Calculated properties

When an unsupported 8-cation-layer (011) slab cleaved from ferroelectric o-ZrO2 (Pca21) (polar axis c, with 1 HF taken up on each face per 38 Å² cell) is calculated with r2SCAN on r2SCAN+rVV10 geometries (remark: not checked against measurements; it may have no barrier to the lower form; sensitive to the arrangement of H; only metastable), the vacuum level difference between the polar faces (positive minus negative) is -1.80 eV. We ran LDA on r2SCAN+rVV10 geometries on an unsupported 8-cation-layer (101) slab cleaved from ferroelectric o-Hf0.5Zr0.5O2 (Pca21) (polar axis c, Hf and Zr in alternate planes, at -3% biaxial strain, with 1 × (OH⁻ added on the positive face and H⁺ added on the negative face) per 35 Å² cell) (remark: not checked against measurements; sensitive to the arrangement of H) and found that its vacuum level difference between the polar faces (positive minus negative) is -0.06 eV. We ran PBEsol on r2SCAN+rVV10 geometries on an unsupported 8-cation-layer (011) slab cleaved from ferroelectric o-HfO2 (Pca21) (polar axis c, 1×2 cell, with 3 × (F⁻ added on the positive face and O replaced by F on the negative face) per 74 Å² cell) (remark: not checked against measurements; it may have no barrier to the lower form; only metastable) and found that its vacuum level difference between the polar faces (positive minus negative) is 0.54 eV.